formula & case & method & remark & thermodynamic threshold (T = 0 K) [eV] \\
\hline
gas-phase dissociative ionization e⁻ + PhCOOH → Ph⁺ + HOCO + 2 e⁻ & parent molecule: benzoic acid & r2SCAN-D4//ωB97X-D3(BJ) & - & 12.59 \\
gas-phase dissociative electron attachment e⁻ + BH2(OiPr) → BH2 + OiPr⁻ & - & r2SCAN-D4//ωB97X-D3(BJ) & not checked against measurements & 4.08 \\
the gas-phase dissociative ionization e⁻ + NH3 → NH2 + H⁺ + 2 e⁻ & - & CCSD(T)//ωB97X-D3(BJ) & - & 18.14 \\
the gas-phase dissociative ionization e⁻ + SiH2(OH2) → SiH2⁺ + H2O + 2 e⁻ & - & r2SCAN-D4//ωB97X-D3(BJ) & not checked against measurements & 9.55 \\
the gas-phase dissociative ionization e⁻ + CuF(dmap) → Cu(dmap)⁺ + F + 2 e⁻ & dmap: 1-dimethylamino-2-propoxo & r2SCAN-D4//ωB97X-D3(BJ) & not checked against measurements & 11.53 \\
appearance of Cl⁺ from gaseous GeCl(OH) under electron impact (co-products: Ge(OH) + 2 e⁻) & - & PBE0-D3(BJ)//ωB97X-D3(BJ) & not checked against measurements & 17.26 \\
gas-phase dissociative electron attachment e⁻ + MoMeCl → MoMe⁻ + Cl & - & r2SCAN-D4//ωB97X-D3(BJ) & not checked against measurements & 3.69 \\
the gas-phase dissociative ionization e⁻ + MgCl(NHtBu) → MgCl + NHtBu⁺ (rearranged) + 2 e⁻ & - & PBE0-D3(BJ)//ωB97X-D3(BJ) & not checked against measurements & 8.03 \\
dissociative (e,2e) ionization of gas-phase GeCl3(NCO) to NCO⁺ and neutral GeCl3 & - & r2SCAN-D4//ωB97X-D3(BJ) & not checked against measurements & 15.41 \\
gas-phase dissociative ionization e⁻ + W(O)Me → WMe⁺ + O + 2 e⁻ & - & CCSD(T)//ωB97X-D3(BJ) & not checked against measurements & 14.68 \\
CF2⁺ + CF2 + 2e⁻ channel in electron ionization of gaseous C2F4 & parent molecule: tetrafluoroethylene & PBE0-D3(BJ)//ωB97X-D3(BJ) & - & 14.41 \\
gas-phase dissociative electron attachment e⁻ + AsH2(vinyl) → AsH(vinyl)⁻ + H & - & B2GP-PLYP-D3(BJ)//ωB97X-D3(BJ) & not checked against measurements & 1.67 \\
gas-phase dissociative electron attachment e⁻ + PH2(NEtMe) → PH2⁻ + NEtMe & - & B2GP-PLYP-D3(BJ)//ωB97X-D3(BJ) & not checked against measurements & 1.62 \\
the gas-phase dissociative electron attachment e⁻ + Sb(OH)2 → Sb(OH) + OH⁻ & - & CCSD(T)//ωB97X-D3(BJ) & not checked against measurements & 1.62 \\
the gas-phase dissociative ionization e⁻ + In(OSiH3) → In + SiH3O⁺ (rearranged) + 2 e⁻ & - & B2GP-PLYP-D3(BJ)//ωB97X-D3(BJ) & not checked against measurements & 10.65 \\
gas-phase dissociative electron attachment e⁻ + Zr(MeCp)Me → Zr(MeCp) + CH3⁻ & - & r2SCAN-D4//ωB97X-D3(BJ) & not checked against measurements; a ground state's spin is unsure & 2.99 \\
gas-phase ion-pair formation e⁻ + BMe2(AsH3) → BMe(AsH3)⁺ + CH3⁻ + e⁻ & - & CCSD(T)//ωB97X-D3(BJ) & not checked against measurements; the neutral has a lower form & 10.04 \\
gas-phase dissociative ionization e⁻ + SiMe3(tBu) → SiMe2(tBu)⁺ + CH3 + 2 e⁻ & - & B2GP-PLYP-D3(BJ)//ωB97X-D3(BJ) & not checked against measurements & 9.86 \\
gas-phase dissociative ionization e⁻ + SiMeBr3 → SiBr3⁺ + CH3 + 2 e⁻ & - & B2GP-PLYP-D3(BJ)//ωB97X-D3(BJ) & not checked against measurements & 11.32 \\
gas-phase dissociative electron attachment e⁻ + Mo(iPrCp)2H → Mo(iPrCp)H + iPrCp⁻ & - & ωB97M-V//ωB97X-D3(BJ) & not checked against measurements; a ground state's spin is unsure & 3.30 \\
process e⁻ + NiCl(NH2) → NiCl + NH2⁻ (dissociative attachment, gas phase) & - & ωB97M-V//ωB97X-D3(BJ) & not checked against measurements; an electronic state is unsure & 2.37 \\
the gas-phase dissociative electron attachment e⁻ + IrO2(OH) → IrO(OH) + O⁻ & - & ωB97M-V//ωB97X-D3(BJ) & not checked against measurements & 2.82 \\
the gas-phase dissociative ionization e⁻ + CF3CF=CH2 → CF3CCH2 + F⁺ + 2 e⁻ & parent molecule: 2,3,3,3-tetrafluoropropene & ωB97M-V//ωB97X-D3(BJ) & - & 22.76 \\
SeCl⁻ formation through loss of neutral NCO in DEA to gaseous SeCl(NCO) & - & CCSD(T)//ωB97X-D3(BJ) & not checked against measurements & 0.06 \\
the gas-phase dissociative ionization e⁻ + InMe2Cl → InMeCl⁺ + CH3 + 2 e⁻ & - & r2SCAN-D4//ωB97X-D3(BJ) & not checked against measurements & 9.41 \\
the gas-phase dissociative ionization e⁻ + CF3SO3H → CF3SO2 + OH⁺ + 2 e⁻ & parent molecule: trifluoromethanesulfonic acid & PBE0-D3(BJ)//ωB97X-D3(BJ) & not checked against measurements & 16.57 \\
the gas-phase dissociative ionization e⁻ + MoCp2Me2 → MoCpMe2⁺ + Cp + 2 e⁻ & - & r2SCAN-D4//ωB97X-D3(BJ) & not checked against measurements; a ground state's spin is unsure & 9.48 \\
gas-phase dissociative electron attachment e⁻ + InH(OEt) → InH⁻ + OEt & - & ωB97M-V//ωB97X-D3(BJ) & not checked against measurements; a structure keeps a stray imaginary mode & 1.49 \\
gas-phase dissociative electron attachment e⁻ + Te(vinyl) → Te⁻ + C2H3 & - & B2GP-PLYP-D3(BJ)//ωB97X-D3(BJ) & not checked against measurements & 0.80 \\
GeF⁺ formation from gas-phase GeF2 (e⁻ + GeF2 → GeF⁺ + F + 2e⁻) & - & r2SCAN-D4//ωB97X-D3(BJ) & not checked against measurements & 13.28 \\
the gas-phase dissociative electron attachment e⁻ + iPrOH → CH3CHOH⁻ + CH3 & parent molecule: isopropanol & B2GP-PLYP-D3(BJ)//ωB97X-D3(BJ) & not checked against measurements & 3.93 \\
gas-phase dissociative electron attachment e⁻ + SnCp(OH) → Sn(OH) + Cp⁻ & - & ωB97M-V//ωB97X-D3(BJ) & not checked against measurements & 0.86 \\